We ran r2SCAN+rVV10 on MoCl5 adsorbed on a full inhibitor layer of butanethiol (bound by BuSH → C4H9S* + H*; 0.8 per nm²) on bare a-HfO₂ (surface cell area 1.19 nm²) (remark: one patch of a glass that a learned potential made) and found that its shortest Cl–Hf distance between the molecule and the surface (Cl in the molecule, Hf in the surface) is 2.56 Å, its shortest Mo–O distance between the molecule and the surface (Mo in the molecule, O in the surface) is 1.90 Å, its vertical position of the precursor's Mo atom relative to the topmost non-hydrogen atom of the unperturbed layer, positive above is 0.0 Å and its Bader net charge of the adsorbate is -0.41 e.

When Si₂H₆ adsorbed at the hydroxylated (111) facet of bixbyite-structured Y₂O₃ bearing 3.1 bridging OH groups per nm² (0.52 intact molecules per nm²) is calculated with rev-vdW-DF2//r2SCAN+rVV10 (remark: not checked against measurements), the binding energy to the surface (negative if bound) is -0.88 eV.

When one N atom replacing one O atom in amorphous In-Ga-Zn oxide (In:Ga:Zn atomic ratio 2:1:1) (O site originally coordinated by Zn (1.98 Å) and three In (2.07, 2.15, 2.28 Å), EF at the CBM, referenced to ½N₂ and ½O₂) is calculated with HSE06 (remark: a learned potential made the glass; not checked against measurements, and a related check on crystals missed; a single hole may be bound too weakly; one site in one model), the defect formation energy E^f[X^q] for q = 0 is 5.09 eV.

When the aqueous cleavage of the Si-O bond of Si(OH)2-O in the ring Si(OH)2O(Si(OH)2O)3 (a cluster model of SiO2) by H3PO4 (plus 3 explicit H2O, etchant conc. 1 M, proceeding associatively) is calculated with ωB97M-V/C-PCM//B3LYP-D4 (remark: this method missed its lab check; the change with temperature is unreliable), the base-10 logarithm of the per-bond Eyring rate in s⁻¹ at 80 °C and an etchant concentration of 1 mol L⁻¹ is 3.1 and the base-10 logarithm of the per-bond Eyring rate in s⁻¹ at 160 °C and an etchant concentration of 1 mol L⁻¹ is 2.6.